When La2CoRh2Ni (C2/m) (+1.6% [010] uniaxial strain) is calculated with MACE-MPA-0 (machine-learned potential), the lowest optical phonon frequency at Γ (imaginary shown as negative) is 71.30 1/cm.
We ran PET-OMAD-S (machine-learned potential) on Ti3MoSi2Ge2 (Pmm2) and found that its lowest optical phonon frequency at Γ (imaginary shown as negative) is 101.8 1/cm.